Calculated properties

RPBE on r2SCAN geometries gives vanadium replacing Si in rhodium silicide (RhSi) in Pnma (remark: not checked against measurements) a solution energy of V relative to bulk V and bulk Si of 2.04 eV. optB88-vdW//rev-vdW-DF2 predicts that Si2H6 adsorbed on Si-terminated IrSi(011) (b < a < c) precovered with 7.6 Si nm⁻² (periodic surface cell of 1.57 square nanometres) (remark: the same calculation in rev-vdW-DF2 missed its lab check on clean surfaces; an adsorbed state may be short-lived; it may split as it lands; it binds differently on the clean surface) has a ΔE_ads relative to the clean surface (positive = weaker adsorption) of -0.04 eV. ωB97M-V/C-PCM//B3LYP-D4 with no outer waters predicts that the uptake of one C6H15NO3 molecule by [TaO(OH)3(H2O)2](aq) to produce [Ta(C6H12NO3)(OH)2](aq) with loss of 4 H2O (ligand, in any protonation state: triethanolamine) (remark: not checked against measurements, and ωB97M-V/SMD's mean absolute error on binding constants is 9.3 log units) has a log10(K_eq) at T = 25 °C of 16.9. LAK on r2SCAN geometries gives an O atom (bonded to 4 In; 2.63 Å from the defect) at an O vacancy holding one H (charge -1; as H on metal; the missing O was bonded to 3 In; nearest metals In at 1.8 Å, In at 2.1 Å, In at 2.4 Å, In at 3.4 Å and In at 3.6 Å) in amorphous ternary oxide containing indium and zinc in a mole ratio of 5 to 1 (remark: such values missed their lab check; a learned potential made the glass; it may ionize in a larger cell; metals trap two of the electrons, and in HSE06 such forms are almost never as stable as charge +1) a ¹⁷O QCC (C_Q) of 2.47 MHz. r2SCAN+rVV10 predicts that a single Ti adatom on Si(111), with one F on each top Si atom (remark: this method missed its lab check on metal adatoms; may depend on the cell and k-mesh; an idealized termination; one such structure, met by chance) has an E_ads (free-atom reference) after it has entered or rearranged the surface of -3.943 eV. RPBE//rev-vdW-DF2 gives Ir(hfac)(CO)2 adsorbed on Ir(211) precovered with 7.7 O per nm² (1.82 nm² cell, hfac: hexafluoroacetylacetonate) (remark: the same calculation in rev-vdW-DF2 missed its lab check on clean surfaces) an adsorption energy E_ads (negative = bound) of 1.00 eV. DD-RSH-CAM predicts that an As(O) center in beta-Ga2O3 (4i site, CN = 3 (Ga), mean d = 1.87 Å) (remark: this charge state isn't settled) has a minimum As–O interatomic distance in charge state +7 of 1.70 Å and an As off-site displacement, q = +7 of 2.44 Å. transition-state theory on RPBE with PBEsol's prefactor gives a single Co adatom at an A step (with a square microfacet) of Rh(111) (remark: the same calculation in r2SCAN+rVV10 missed its lab check on barriers) a terrace site-to-site jump frequency per path at 25 °C of 3.4e+09 s⁻¹, a terrace site-to-site jump frequency per path at 100 °C of 1.3e+10 s⁻¹, a terrace site-to-site jump frequency per path at 250 °C of 6.5e+10 s⁻¹ and a terrace site-to-site jump frequency per path at 400 °C of 1.5e+11 s⁻¹. r2SCAN+rVV10 gives a polar orthorhombic Hf0.5Zr0.5O2(111) thin film (space group Pca2_1) with rhodium (111) top and bottom electrodes shorted together (6 cation planes thick, ordered alloy, fcc Rh strained to fit the film, abrupt single-domain model, polarization counted from cubic fluorite, with 1/2 F added for each outermost cation at its top interface) (remark: not checked against measurements; rough, as the potential in the film isn't linear; such voltages were far off in lab checks, mostly with the wrong sign) a built-in potential difference at zero D field (electron SBH, top minus bottom) of 0.06 V. LAK on r2SCAN geometries predicts that a Zn atom (bonded to 4 O and 1 H; to 4 O without the defect; 2.05 Å from the defect) at interstitial H (charge -1; as H on metal; nearest metals Zn at 1.7 Å, Ga at 2.0 Å, Zn at 2.0 Å, Ga at 3.1 Å and Zn at 3.2 Å) in amorphous multicomponent oxide with In, Ga and Zn cations in a mole ratio of 2:1:2 (remark: such values missed their lab check; a learned potential made the glass; usually not the lowest form at this charge) has a zinc-67 quadrupolar coupling C_Q of 19.3 MHz. r2SCAN+rVV10 predicts that the reaction O-Si(OEt)3* + NH2 → O-Si(OEt)2(OCHMe)* + NH3 (hydrogen abstraction by a radical; following O-H* + Si(OEt)4 → O-Si(OEt)3* + EtOH; the grafted Si is bonded to one O of the surface) on α-cristobalite SiO2(101) with a single-silanol density of 4.9 nm⁻² (computational cell spanning 1.63 nm^2) (remark: not checked against measurements; no other adsorption site was searched) has a pre-reaction adsorption energy (negative = energetically favorable) of -0.15 eV. PBE0-D3(BJ)//ωB97X-D3(BJ) gives the gas-phase ion-pair formation e⁻ + Cu(dmae)2 → Cu(dmae)⁻ + dmae⁺ (rearranged) + e⁻ (dmae: 2-dimethylaminoethoxo) (remark: not checked against measurements) a thermochemical threshold at 0 K of 7.98 eV. BEEF-vdW on rescaled rev-vdW-DF2 geometries predicts that one Hf atom filling a single Zr vacancy 4.6 Å beneath the Si-terminated (021) facet of ZrSi2 (unit-cell axes c < a < b) (remark: the same calculation in rev-vdW-DF2 missed its lab check on pure metals) has a substitutional energy of Hf at the Zr site (μ_Hf and μ_Zr from the pure solids) of 0.26 eV. r2SCAN+rVV10 gives one CH4 molecule in amorphous TiSi2O6 network (at one cell's bottleneck, in a ring of 4 Ti, 4 Si and 8 O atoms, centred 1.79 Å from the nearest atom of the undisturbed glass, closest contact H to O 2.20 Å, at the transition state) (remark: a learned potential made the glass; bonds of the glass change) a 13th highest harmonic frequency of the guest (host atoms fixed) of 290 1/cm and a 14th highest harmonic frequency of the guest (host atoms fixed) of 230 1/cm. r2SCAN on HSE06 geometries predicts that a Cl(O) center in cubic Y2O3 (charge -1, spin 1, about C1 symmetry, nucleus: O with 4 Y at 2.23 to 2.28 Å, 6.76 Å from the atom with the most spin) has a ¹⁷O C_Q of -0.85 MHz and a Voronoi atomic spin population ρ of 0.067 electrons. r2SCAN-D4//ωB97X-D3(BJ) predicts that the gas-phase ion-pair formation e⁻ + InCl2(SMe) → InCl2⁻ + SMe⁺ (rearranged) + e⁻ (remark: not checked against measurements) has a thermochemical threshold at 0 K of 7.44 eV. RPBE gives diffusion of the F interstitial or interstitialcy in bulk WC-type TaN (remark: not checked against measurements) an E_m of 3.36 eV. HSE06+D3(BJ) predicts that a near-interface V_W in a-Al2O3/1L WSe2 (3.2 Å into the monolayer WSe2 from interface 2, at a site bonded to 6 Se, Fermi level at the VBM of monolayer WSe2, against bcc W) (remark: one site in one model; includes a wider rearrangement of the stack; the carrier is trapped on other atoms nearby; not converged with the cell's size; a broken-symmetry spin state; a hybrid's energy for a metal is a doubtful reference; not checked against measurements) has a formation energy (q = -3) of 8.58 eV. r2SCAN on HSE06 geometries predicts that Ge on Ga's site next to Mn on Ga's site in wurtzite GaN in P63mc (charge 0, spin 5/2, about C1 symmetry, nucleus: Ga with 4 N at 1.89 to 2.01 Å, 3.18 Å from the atom with the most spin) has a C_Q(⁶⁹Ga) of 18.6 MHz and a Voronoi atomic spin population ρ of 0.012 electrons. rev-vdW-DF2//r2SCAN+rVV10 gives the reaction O-ZnEt* + H2O → O-Zn(OH)* + C2H6 (co-reactant's ligand exchange; following O-H* + ZnEt2 → O-ZnEt* + C2H6; the grafted Zn is bonded to one O and one OH of the surface) on hydroxylated rutile SnO2 (110) surface with terminal and bridging OH densities of 4.7 and 4.7 nm⁻² respectively (1.29 nm² simulation cell) (remark: not checked against measurements; sensitive to the slab's thickness) a ΔE_ads before reaction (negative if bound) of -0.73 eV and an energy of reaction from isolated reactants to isolated products, at the best site identified of -0.41 eV. r2SCAN gives an O atom (bonded to 1 In, 1 Ga and 1 Zn; 2.78 Å from the defect) at an O vacancy (charge +2; the missing O was bonded to 1 Ga and 3 Zn; nearest metals Zn at 2.4 Å, Zn at 2.5 Å, Zn at 2.6 Å, Ga at 2.7 Å and In at 3.1 Å) in amorphous In-Ga-Zn oxide (In:Ga:Zn = 3:2:1) (remark: not checked against measurements; a learned potential made the glass; without the cell's charged background, about 0.2 eV higher per unit of positive charge; with the core hole its sign may differ) a ΔE_B(O 1s, initial state) with respect to the pristine-film O average of -0.06 eV and an O 1s binding energy shift in the initial-state approximation, relative to the same atom without the defect of 0.04 eV. HISS gives V_O defect in the interface region of a-ZrO2 on a-SiO2 (1.4 Å deep in the a-SiO2 layer measured from interface 2, bonded to 2 Si and 1 Zr) (remark: one site in one model; not converged with the cell's size; the same calculation in HSE06 missed its lab check) an effective correlation energy U_eff at charge state 0 of 2.04 eV. HSE06 gives the C(N)–C(N) complex in sinoite (Si2N2O) (charge 0, spin 1, about C1 symmetry, nucleus: C with 3 Si at 1.80 to 1.81 Å, part of the defect, 2.88 Å from the atom with the most spin) a ¹³C Fermi contact term a of 31.1 MHz, an axial component b of the carbon-13 hyperfine tensor (A∥ = a + 2b) of 33.6 MHz, a Voronoi atomic spin population ρ of 0.797 electrons, a s-projected spin magnetization within the atom's PAW sphere of 0.022 electrons and a PAW-sphere p spin population of the atom of 0.374 electrons. PBE0-D3(BJ)//ωB97X-D3(BJ) gives the ligand redistribution IrCl(CO)3(g) + Al(C2H5)3(g) → Ir(C2H5)(CO)3(g) + Al(C2H5)2Cl(g) (remark: not checked against measurements) a heat of reaction ΔH at 298 K of -61.4 kJ mol⁻¹.